Computed values

1. AgLa5S8 (space group I-4, tetragonal), neutral S-site vacancy (site 1 of 2), 28-atom cell, chemical potentials of the pure elements: r2SCAN+SOC E_f 3.16 eV